| crystal | case | functional | remark | result |
|---|---|---|---|---|
| 7-layer WS₂ with AbA BcB CaC AbA BcB CaC AbA stacking | sites lettered from the bottom, anions in capitals | DFT (LDA) | not checked against measurements | vacuum-aligned VBM (upper-side vacuum) -5.395 eV; E_CBM − E_vac (top side) -4.663 eV |
| stack of α-In2Se3-type Ga2Se3 (fourfold side up), α-In2Se3-type Ga2Se3 (fourfold side down) and α-In2Se3-type Ga2Se3 (fourfold side down) (bottom to top) in AcBbA BcCaB CaAbC stacking | sites lettered from the bottom, anions in capitals | optB86b-vdW | not checked against measurements; rough, as the gap is nearly or fully closed | vacuum-aligned VBM (upper-side vacuum) -6.141 eV; E_CBM − E_vac (top side) -6.156 eV |
| 5-layer stack of WSe2 in AbA CaC AbA BcB CaC stacking | sites lettered from the bottom, anions in capitals | rev-vdW-DF2 with spin-orbit coupling | not checked against measurements | absolute K-point VBM position (referenced to the vacuum above) -5.085 eV; layer-resolved VBM weight (layer 1, numbered bottom to top) 0.00 %; layer-resolved VBM weight (layer 2, numbered bottom to top) 0.00 %; layer-resolved VBM weight (layer 3, numbered bottom to top) 0.00 %; layer-resolved VBM weight (layer 4, numbered bottom to top) 1 %; layer-resolved VBM weight (layer 5, numbered bottom to top) 99 % |
| bilayer H-WSTe (top, Te-W-S upward)/WSe₂ (bottom) with stacking order AbA CbC | sites lettered from the bottom, anions in capitals, strained to a common lattice | optB86b-vdW | not checked against measurements | vacuum-aligned VBM (upper-side vacuum) -5.971 eV; E_CBM − E_vac (top side) -5.040 eV |
| vdW stack of 4 MoS₂ monolayers in AbA/CaC/AbA/BcB registry | sites lettered from the bottom, anions in capitals | DFT (LDA) | not checked against measurements | vacuum-aligned VBM (upper-side vacuum) -5.532 eV; E_CBM − E_vac (top side) -4.685 eV |
| 180°-twisted ZrSe₂ bilayer with AbC AcB stacking | at -4% biaxial strain, sites lettered from the bottom, anions in capitals | HSE06 on r2SCAN+rVV10 geometries | not checked against measurements | absolute Γ-point VBM position (referenced to the vacuum above) -5.644 eV; layer-resolved VBM weight (layer 1, numbered bottom to top) 82 %; layer-resolved VBM weight (layer 2, numbered bottom to top) 18 %; conduction band edge at M with respect to the vacuum level above the slab -5.157 eV; share of the CBM partial charge density in layer 1 from the bottom 2 %; share of the CBM partial charge density in layer 2 from the bottom 98 % |
| parallel-stacked bilayer BN (Ab Bc registry) | under a vertical pressure of 1 GPa, sites lettered from the bottom, anions in capitals | DFT (LDA) | not checked against measurements | vacuum-aligned VBM (upper-side vacuum) -5.964 eV; E_CBM − E_vac (top side) -1.673 eV |
| stack of α-In2Se3-type In2S3 (fourfold side up), α-In2Se3-type In2S3 (fourfold side down) and α-In2Se3-type In2S3 (fourfold side down) (bottom to top) in AcBbA BcCaB CaAbC stacking | sites lettered from the bottom, anions in capitals | optB86b-vdW | not checked against measurements; rough, as the gap is nearly or fully closed | vacuum-aligned VBM (upper-side vacuum) -7.157 eV; E_CBM − E_vac (top side) -7.199 eV |
| monolayer WS2 on a polar monolayer of CuInP2Se6 | 2×2 on 1×1 cells, the polar layer strained to fit, the polar layer's dipole away from WS2, which lies on its side without the Cu | HSE06 on r2SCAN+rVV10 geometries | not checked against measurements | valence band maximum relative to the vacuum above (at Γ in the supercell's folded zone) -6.123 eV; layer-resolved VBM weight (layer 1, numbered bottom to top) 5 %; layer-resolved VBM weight (layer 2, numbered bottom to top) 95 %; E_CBM at the supercell Γ point with the upper vacuum level set to zero -4.193 eV; share of the CBM partial charge density in layer 1 from the bottom 98 %; share of the CBM partial charge density in layer 2 from the bottom 2 % |
| 4-layer stack of H-MoTe2 in AbA CaC AbA BaB stacking | sites lettered from the bottom, anions in capitals | optB86b-vdW | not checked against measurements | vacuum-aligned VBM (upper-side vacuum) -4.975 eV; E_CBM − E_vac (top side) -4.127 eV |
| antiparallel-stacked heterobilayer of MgCl₂ atop H-phase MoTe₂ with the stacking sequence AbA BaC | sites lettered from the bottom, anions in capitals, strained to a common lattice | r2SCAN+rVV10 | not checked against measurements | absolute K-point VBM position (referenced to the vacuum above) -4.958 eV; layer-resolved VBM weight (layer 1, numbered bottom to top) 100 %; layer-resolved VBM weight (layer 2, numbered bottom to top) 0.00 %; conduction band edge at K with respect to the vacuum level above the slab -3.831 eV; share of the CBM partial charge density in layer 1 from the bottom 100 %; share of the CBM partial charge density in layer 2 from the bottom 0.00 % |
| a bilayer of WSSe (Se-W-S from the bottom) on MoSSe (Se-Mo-S from the bottom) in AbA BaB stacking | sites lettered from the bottom, anions in capitals, strained to a common lattice | rev-vdW-DF2 with spin-orbit coupling | not checked against measurements | absolute K-point VBM position (referenced to the vacuum above) -5.808 eV; layer-resolved VBM weight (layer 1, numbered bottom to top) 1 %; layer-resolved VBM weight (layer 2, numbered bottom to top) 99 %; conduction band edge at K with respect to the vacuum level above the slab -5.204 eV; share of the CBM partial charge density in layer 1 from the bottom 100 %; share of the CBM partial charge density in layer 2 from the bottom 0.00 % |
| single-layer MoSe₂ capped with one H-WSTe layer (S-W-Te, Te outermost) in AbA-CaC stacking order | sites lettered from the bottom, anions in capitals, strained to a common lattice | rev-vdW-DF2 | not checked against measurements | vacuum-aligned VBM (upper-side vacuum) -3.854 eV; E_CBM − E_vac (top side) -3.277 eV |
| 4-layer stack of InSe in AbbA CaaC AccA CbbC stacking | sites lettered from the bottom, anions in capitals | r2SCAN+rVV10 | not checked against measurements | vacuum-aligned VBM (upper-side vacuum as zero, at 0.11 of the Γ-to-K path) -5.729 eV; layer-resolved VBM weight (layer 1, numbered bottom to top) 15 %; layer-resolved VBM weight (layer 2, numbered bottom to top) 35 %; layer-resolved VBM weight (layer 3, numbered bottom to top) 35 %; layer-resolved VBM weight (layer 4, numbered bottom to top) 15 %; zone-center conduction-band minimum (CBM) measured from the upper-surface vacuum level -4.542 eV |
| parallel heterobilayer of PtSe₂ on HfS₂ with AbC AbC stacking | sites lettered from the bottom, anions in capitals, strained to a common lattice | rev-vdW-DF2 with spin-orbit coupling | not checked against measurements | absolute Γ-point VBM position (referenced to the vacuum above) -5.572 eV; layer-resolved VBM weight (layer 1, numbered bottom to top) 0.00 %; layer-resolved VBM weight (layer 2, numbered bottom to top) 100 %; conduction band edge at M with respect to the vacuum level above the slab -5.332 eV; share of the CBM partial charge density in layer 1 from the bottom 99 %; share of the CBM partial charge density in layer 2 from the bottom 1 % |
| bilayer of H-MoSTe (S-Mo-Te from the bottom) on MoSe2 in AbA BcB stacking | sites lettered from the bottom, anions in capitals, strained to a common lattice | rev-vdW-DF2 with spin-orbit coupling | not checked against measurements | absolute Γ-point VBM position (referenced to the vacuum above) -3.905 eV; layer-resolved VBM weight (layer 1, numbered bottom to top) 52 %; layer-resolved VBM weight (layer 2, numbered bottom to top) 48 %; energy of the conduction band bottom at 0.56 of the Γ-to-K line with the top-side vacuum level set to zero -3.529 eV; share of the CBM partial charge density in layer 1 from the bottom 4 %; share of the CBM partial charge density in layer 2 from the bottom 96 % |
| parallel bilayer of HfS2 on H-MoTe2 in AbA CaB stacking | sites lettered from the bottom, anions in capitals, strained to a common lattice | optB86b-vdW | not checked against measurements; rough, as the gap is nearly or fully closed | vacuum-aligned VBM (upper-side vacuum) -5.384 eV; E_CBM − E_vac (top side) -5.391 eV |
| monolayer α-In₂Se₃ (tetrahedral side up) atop monolayer α-In₂Se₃ (tetrahedral side down) in the AbBcA BaCcB arrangement | at +2% biaxial strain, sites lettered from the bottom, anions in capitals | HSE06 on r2SCAN+rVV10 geometries | not checked against measurements | vacuum-aligned VBM (upper-side vacuum as zero, at 0.42 of the Γ-to-K path) -5.554 eV; layer-resolved VBM weight (layer 1, numbered bottom to top) 50 %; layer-resolved VBM weight (layer 2, numbered bottom to top) 50 %; zone-center conduction-band minimum (CBM) measured from the upper-surface vacuum level -4.371 eV; share of the CBM partial charge density in layer 1 from the bottom 50 %; share of the CBM partial charge density in layer 2 from the bottom 50 % |
| MoSSe/WSe₂ bilayer (AbA CaC stacking, top layer ordered Se-Mo-S from the interface outward) | sites lettered from the bottom, anions in capitals, strained to a common lattice | r2SCAN+rVV10 | not checked against measurements | absolute Γ-point VBM position (referenced to the vacuum above) -5.993 eV; layer-resolved VBM weight (layer 1, numbered bottom to top) 31 %; layer-resolved VBM weight (layer 2, numbered bottom to top) 69 %; conduction band edge at K with respect to the vacuum level above the slab -4.727 eV; share of the CBM partial charge density in layer 1 from the bottom 0.00 %; share of the CBM partial charge density in layer 2 from the bottom 100 % |
| an SnS-type monolayer of SnSe | at +2% biaxial strain, relaxed from a polar start | DFT (LDA) | not checked against measurements | vacuum-aligned VBM (upper-side vacuum) -4.571 eV; E_CBM − E_vac (top side) -3.794 eV |
| AbA/CaC/AcA/CbC-stacked 4-layer MoSe₂ | sites lettered from the bottom, anions in capitals | rev-vdW-DF2 | not checked against measurements | vacuum-aligned VBM (upper-side vacuum) -5.287 eV; E_CBM − E_vac (top side) -4.348 eV |
| an antiparallel bilayer of MoSi2N4 in AbBcBbA CbBaBbC stacking | sites lettered from the bottom, anions in capitals | HSE06 on r2SCAN+rVV10 geometries | not checked against measurements | absolute Γ-point VBM position (referenced to the vacuum above) -5.840 eV; layer-resolved VBM weight (layer 1, numbered bottom to top) 50 %; layer-resolved VBM weight (layer 2, numbered bottom to top) 50 %; conduction band edge at K with respect to the vacuum level above the slab -3.491 eV; share of the CBM partial charge density in layer 1 from the bottom 50 %; share of the CBM partial charge density in layer 2 from the bottom 50 % |
| single layer of NbOI₂-type NbOBr₂ | at +1% biaxial strain, relaxed from a polar start | DFT-r2SCAN | not checked against measurements | vacuum-aligned VBM (upper-side vacuum) -5.919 eV; E_CBM − E_vac (top side) -4.748 eV |
| single layer of SnS-type GeS | relaxed from a polar start | PBEsol with spin-orbit coupling | not checked against measurements | valence band maximum relative to the vacuum above (at 0.75 of the way from Γ to X) -4.604 eV; energy of the conduction band bottom at 0.80 of the Γ-to-Y line with the top-side vacuum level set to zero -3.391 eV |